DFT results

H-saturated Si(100)-2×1 (two H per dimer, one on each Si), band of the rock of CH3 bonded to C (mixed with the rock of CH2 bonded to two C; twist of CH2 bonded to two C; one mode per cell) at the reacting site after the step Si-H* + Ru(EtCp)(dmpd) → Si-Ru(EtCp)* + Hdmpd (dmpd = 2,4-dimethylpentadienyl), 1.2 nm² supercell by rev-vdW-DF2 (remark: not checked against measurements; the product may have lower forms) -> absolute IR intensity A per cell (E-field perpendicular to the surface) 0.1 km/mol
bare Ru(0001), band of the C-H stretch of CH bonded to two C and Ru (7 modes per cell) at the reacting site after the step RuCp2 → C10H9Ru* + H* (RuCp2 dissociates at a C-H bond of a ring), 1.0 nm² cell by r2SCAN+rVV10 (remark: not checked against measurements; the product may have lower forms) -> absolute IR intensity A per cell (E-field perpendicular to the surface) 4.5 km/mol
amorphous SiO2 with 4.1 OH/nm², band of the antisymmetric C-H stretch of CH3 bonded to C (4 modes per cell) at the reacting site before the step O-H* + (O)2Hf(NEtMe)2* → (O)3Hf(NEtMe)* + HNEtMe (earlier: Hf(NEtMe)4 binds at O-H and loses NEtMe as HNEtMe, then the grafted group loses NEtMe as HNEtMe to another O-H), 1.5 nm² supercell by rev-vdW-DF2 (remark: not checked against measurements; one small patch, and a learned potential made the glass) -> absolute IR intensity A per cell (E-field perpendicular to the surface) 9.0 km/mol
H-saturated Ge(100)-2×1 (two H per dimer, one on each Ge), band of the rock of CH2 bonded to C and N (mixed with the rock of CH3 bonded to C; the lower in wavenumber of 2 such; 2 modes per cell) at the reacting site after the step Ge-H* + Hf(NEtMe)4 → Ge-Hf(NEtMe)3* + HNEtMe, 1.3 nm² supercell by rev-vdW-DF2 (remark: not checked against measurements; the product may have lower forms) -> absolute IR intensity A per cell (E-field perpendicular to the surface) 0.4 km/mol
bare Rh(111), band of the Rh-O stretch of O bonded to Mo and Rh (one mode per cell) at the reacting site after the step MoO2Cl* → MoO2* + Cl* (earlier: MoO2Cl2 dissociates at its bond to Cl), 1.0 nm² cell by rev-vdW-DF2 (remark: not checked against measurements; the product may have lower forms) -> absolute IR intensity A per cell (E-field perpendicular to the surface) 4.7 km/mol
GaN(10-10) passivated with one NH2 group on every outermost Ga and one H atom on every outermost N, band of the N-H stretch of weakly hydrogen-bonded NH bonded to three Ga (one mode per cell) at the reacting site after the step N-H* + SiMe3(NMe2) → N-SiMe3* + HNMe2, 1.0 nm² supercell by GGA-PBEsol (remark: not checked against measurements; another conformer than in r2SCAN+rVV10; the product may have lower forms) -> absolute IR intensity A per cell (E-field perpendicular to the surface) 5.6 km/mol
hydroxylated α-Al2O3(0001) slab bearing 15.3 bridging OH per square nanometer of surface, band of the Al-O stretch of OH bonded to two Al and Hf (mixed with the Al-O stretch of OH bonded to two Al; one mode per cell) at the reacting site after the step O-H* + O-Hf(OH)3* → (O)2Hf(OH)2* + H2O (earlier: HfCl4 binds at O-H and loses Cl as HCl, then H2O replaces the grafted group's Cl with OH, releasing HCl (three times)), 1.4 nm² supercell by GGA-PBEsol (remark: not checked against measurements; the product may have lower forms; less sure, as it couples to atoms that were held; rough, from few k-points) -> infrared intensity per cell, sum of the two in-plane polarizations 76 km/mol
uncovered (111) face of iridium, band of the antisymmetric deformation of CH3 bonded to N (the higher in wavenumber of 2 such; 2 modes per cell) at the reacting site before the step NMe2* + H* → HNMe2 (earlier: HNMe2 dissociates at a bond to H), 1.0 nm² supercell by r2SCAN+rVV10 (remark: not checked against measurements) -> absolute IR intensity A per cell (E-field perpendicular to the surface) 3.8 km/mol